Computed values

- free-standing (110) slab of tetragonal (P42/nmc) Hf0.5Zr0.5O2 with 6 cation layers, orientation referred to a 3.6 Å × 3.6 Å × 5.2 Å cell, cation planes alternately Hf and Zr, peroxide formed by adding 1 O per 26 Å² to each face: one-shot HSE06 on r2SCAN+rVV10 orbitals and geometries (remark: not checked against measurements) ΔE_bulk of the parent phase relative to the m-phase (P21/c) 125.9 meV per cation
- hydroxylated (101) face of α-cristobalite SiO2 with 4.9 OH nm⁻² present as single silanols, band of the O-H stretch of hydrogen-bonded OH bonded to Si (the higher in wavenumber of 2 such; one mode per cell) at the reacting site after the step O-H* + Hf(OMe)4 → O-Hf(OMe)3* + MeOH, supercell cross-section 1.6 nm²: r2SCAN+rVV10 (remark: such values missed their lab check in r2SCAN+rVV10; the product may have lower forms) wave number (harmonic) 3368 1/cm, harmonic vibrational frequency upon H-to-D isotopic substitution 2461 1/cm
- amorphous In-Ga-Zn oxide (In:Ga:Zn = 4:1:1), Zn atom (bonded to 5 O; 3.61 Å from the defect) at an O vacancy holding two H (charge 0; as two H on metals; the missing O was bonded to 2 In, 1 Ga and 1 Zn; nearest metals Ga at 2.0 Å, In at 2.4 Å, Zn at 2.4 Å, In at 2.5 Å and In at 3.2 Å): HSE06 on r2SCAN geometries (remark: such values missed their lab check; a learned potential made the glass) ⁶⁷Zn quadrupolar coupling constant C_Q 31.8 MHz
- gas-phase reaction Si(CH3)3(OCH3) + Si(OOH)(OSiH3)3 → Si(CH3)3(OOSi(OSiH3)3) + CH3OH, second reactant: a molecular model of a hydroperoxide; surface modeled: silica: PBE0-D3(BJ)//ωB97X-D3(BJ) (remark: not checked against measurements) ΔH_rxn at 298 K -11.4 kJ/mol
- non-crystalline In–Ga–Zn oxide with [In]:[Ga]:[Zn] = 3:1:1, O atom (bonded to 3 In and 1 Ga; 2.98 Å from the defect) at an O vacancy holding one H (charge -1; as H on metal; the missing O was bonded to 2 In and 1 Ga; nearest metals Ga at 1.9 Å, In at 2.2 Å, In at 2.5 Å, In at 3.5 Å and In at 3.7 Å): r²SCAN (remark: not checked against measurements; a learned potential made the glass; it may ionize in a larger cell; metals trap two of the electrons, and in HSE06 such forms are almost never as stable as charge +1; without the cell's charged background, about 0.2 eV higher per unit of positive charge; with the core hole its sign may differ) initial-state chemical shift of the O 1s binding energy from its mean in the defect-free film 0.74 eV, defect-induced initial-state shift in the O 1s binding energy of the same atom 0.18 eV
- gaseous Ru(CO)2(NH3)⁺, doublet, cation of: amminedicarbonylruthenium: ωB97X-D3(BJ) smallest ruthenium–carbon internuclear separation (central atom to ligand) 1.845 Å, longest center-to-ligand Ru–C distance 1.918 Å, Ru–N distance 2.178 Å, C-Ru-C bond angle 88 °, smallest C–Ru–N valence angle 96 °, θ_max(C–Ru–N) 177 °
- dissociative ionization of gaseous Mn(OH) by electron impact yielding Mn⁺ + OH + 2 e⁻: r2SCAN-D4//ωB97X-D3(BJ) (remark: not checked against measurements) 0 K thermochemical limit for the reaction 10.76 eV
- MoNi4 (I4/m), r2SCAN structure: r2SCAN + Boltzmann transport with a constant relaxation time (remark: this method missed its lab check on Hall coefficients for a constant mean free path) ordinary Hall coefficient R_0 at 295 K in a weak field parallel to a (negative for electron-like carriers) 3.28 ×10⁻¹⁰ m³/C, ordinary Hall resistivity per unit field ρ_H/B at 295 K for weak B along c (negative for electron-like conduction) 0.860 ×10⁻¹⁰ m³/C, directionally averaged low-field Hall coefficient R_0 at T = 295 K 2.48 ×10⁻¹⁰ m³/C
- gaseous BMe(NEtMe), name: (ethylmethylamido)(methyl)boron: binary-encounter-Bethe (BEB) theory on Hartree-Fock orbitals with an ωB97M-V threshold (remark: not checked against measurements) electron-impact total ionization cross section (TICS) at 8 eV 0.237 Å², electron-impact total ionization cross section (TICS) at 10 eV 0.603 Å², electron-impact total ionization cross section (TICS) at 12 eV 1.09 Å², electron-impact total ionization cross section (TICS) at 15 eV 2.11 Å², electron-impact total ionization cross section (TICS) at 20 eV 5.32 Å², electron-impact total ionization cross section (TICS) at 30 eV 10.2 Å²
- vapor-phase conversion of TiF4 and Al(C2H5)3 into Ti(C2H5)F3 and Al(C2H5)2F by exchange of ligands: ωB97X-D3(BJ) first reactant's reacting Ti–F bond length 1.74 Å, MBO(Ti–F) for the reacting bond in the first reactant 0.98, Ti Hirshfeld charge (first reactant) 0.84 e, Al–C interatomic distance for the bond undergoing reaction in the second reactant 1.96 Å, Al-C Mayer BO (reacting bond, reactant 2) 1.03, Hirshfeld (stockholder) charge of aluminum in the second reactant 0.57 e
- reaction Ru(chd)(CO)3(g) + 3 [Al(N(CH3)2)3]2(g) → RuAl6(s) + chd(g) + 9 HN(CH3)2(g) + 9 CH3NCH2(g) + 3 CO(g), chd: 1,3-cyclohexadiene: optB88-vdW//rev-vdW-DF2 (remark: this method missed its lab check, putting depositions too far uphill) electronic energy change of the reaction, ΔE 23.05 eV, Gibbs reaction energy at 200 °C, all gases at 1 bar each 7.39 eV, Gibbs reaction energy at 300 °C, all gases at 1 bar each 4.39 eV, Gibbs reaction energy at 400 °C, all gases at 1 bar each 1.42 eV
- non-crystalline In–Ga–Zn oxide with [In]:[Ga]:[Zn] = 2:1:1, Ga atom (bonded to 4 O; 3.66 Å from the defect) at interstitial H (charge +1; as a hydroxyl; nearest metals In at 2.4 Å, In at 2.5 Å, Ga at 2.6 Å, In at 2.8 Å and In at 3.0 Å): r²SCAN (remark: not checked against measurements; a learned potential made the glass; without the cell's charged background, about 0.2 eV higher per unit of positive charge; with the core hole its sign may differ) initial-state chemical shift of the Ga 1s binding energy from its mean in the defect-free film 0.23 eV, defect-induced initial-state shift in the Ga 1s binding energy of the same atom 0.08 eV